zinc-blende gallium antimonide, under biaxial strain of -0.75% in the (110) plane by PBE => volume 29.7 Å³ per atom